Computed values

r2SCAN+rVV10 gives a metal–ferroelectric–metal stack (Pca2_1 Hf0.5Zr0.5O2 (001) film, TaC (001) electrodes, short-circuited) (8 cation layers, ordered alloy, rock-salt TaC pseudomorphic to the film, abrupt, single domain, P = 0 for cubic fluorite, layers numbered from the interface the polarization points away from) (remark: not checked against measurements; the electrode is strained by up to 5.3%) a layer-resolved density of states at E_F for cation layer 7 of 0.0056 per eV per cation and a layer-resolved density of states at E_F for cation layer 8 of 0.065 per eV per cation.